First-principles data

an extra Cr atom in hydrogenated amorphous silicon nitride (SiN:H) with 20% H, charge +3, mean over cells' lowest sites
functional: r²SCAN
remark: the glass is a bond-switching model; the guest binds to a flaw of the glass in some cells
atoms-in-molecules (AIM) charge on Cr: 1.59 e
M<sub>tot</sub>: 3 μ_B

WN [Pm-3m, #221], interstitial Cr (Cr<sub>i</sub>) diffusion
functional: r²SCAN
q<sub>Bader</sub>(Cr) at the transition state: 1.25 e
local magnetic moment on Cr in the transition state: 2.13 μ_B
V<sub>rel</sub> (saddle point): 10.8 Å3
shortest Cr–N separation in the transition-state geometry: 2.02 Å

MoN [Pnma, #62], interstitial Cr (Cr<sub>i</sub>) diffusion, b < c < a
functional: r²SCAN
Q<sub>Bader</sub>(Cr), lowest-energy state: 0.84 e
Cr magnetic moment in the lowest-energy configuration: 0 μ_B
defect relaxation volume in the ground state: 13.6 Å3
closest Cr-N contact in the lowest-energy structure: 1.81 Å
closest Cr-Mo contact in the lowest-energy structure: 2.35 Å

Ti<sub>3</sub>SiC<sub>2</sub> [P6<sub>3</sub>/mmc, #194], Cr<sub>Ti</sub> defect, most favorable crystallographically distinct site
functional: r²SCAN
partial charge on chromium from Bader analysis: 1.04 e
μ(Cr): 1.93 μ_B
relaxation volume ΔV<sub>rel</sub>: -3.8 Å3
shortest chromium-carbon distance: 2.05 Å
shortest chromium-silicon distance: 2.61 Å

NbN [P-6m2, #187], interstitial Cr (Cr<sub>i</sub>) diffusion
functional: r²SCAN
q<sub>Bader</sub>(Cr) at the transition state: 0.55 e
local magnetic moment on Cr in the transition state: 0.98 μ_B
V<sub>rel</sub> (saddle point): 19.7 Å3
shortest Cr–N separation in the transition-state geometry: 1.79 Å
shortest Cr–Nb separation in the transition-state geometry: 1.90 Å

TiSi<sub>2</sub> [Fddd, #70], Cr<sub>i</sub> defect
functional: r²SCAN
partial charge on chromium from Bader analysis: -0.34 e
μ(Cr): 0 μ_B
relaxation volume ΔV<sub>rel</sub>: 16.6 Å3
shortest chromium-silicon distance: 2.10 Å
shortest chromium-titanium distance: 2.46 Å